| Formula | Space group | System | Theory | Remark | E_surf [J m-2] |
|---|---|---|---|---|---|
| monoclinic titanium molybdenum tantalum carbide TiMoTaC3 | C2/m, #12 | (010) surface plane, t_film = 9.3 Å | MS-PBEl | doubtful: it includes the strain energy of another functional's geometry | 3.31 |
| monoclinic Pd-Au-Sn compound PdAu2Sn4 | C2/m, #12 | (110) surface plane, t_film = 7.8 Å | DFT (r2SCAN) | - | 0.73 |
| orthorhombic Mg-In-Sn compound MgIn3Sn2 | Cmmm, #65 | (010) surface plane, t_film = 21.4 Å | DFT-PBEsol | - | 0.43 |
| tetragonal Mg-Co-Al compound MgCo3Al2 | P4/mmm, #123 | (110) surface plane, t_film = 4.0 Å | DFT-PBEsol | - | 1.95 |
| hexagonal Pd-Sn compound Pd2Sn3 | P63/mmc, #194 | (0001) surface plane, t_film = 6.5 Å | r2SCAN+SOC | - | 0.80 |
| monoclinic Cd3MgS2Te2 | Cm, #8 | (010) surface plane, t_film = 6.5 Å | DFT-PBEsol | - | 0.38 |
| Al4PAsSb2 | P3m1 | (11-20) surface, 8.3 Å film | optB88-vdW | doubtful: it includes the strain energy of another functional's geometry | 0.62 |
| monoclinic rubidium mercury bromide RbHgBr3 | C2/m, #12 | (110) surface plane, t_film = 8.3 Å | SevenNet-0 (machine-learned potential) | - | 0.05 |
| rhombohedral Al2In3N4As | R3m, #160 | (11-20) surface plane, t_film = 7.0 Å | r2SCAN+SOC | doubtful: it includes the strain energy of another functional's geometry | 0.97 |
| monoclinic Nb-Pt-Ni compound NbPt6Ni2 | C2/m, #12 | (100) surface plane, t_film = 11.0 Å | DFT-PBEsol | - | 2.14 |
| L12 Rh3V | - | (111) surface plane, t_film = 6.5 Å | r2SCAN+D3(BJ) | - | 3.04 |
| monoclinic Sc6Sb5Se | C2/m, #12 | (010) surface plane, t_film = 6.1 Å | r2SCAN+D3(BJ)-ATM | - | 1.32 |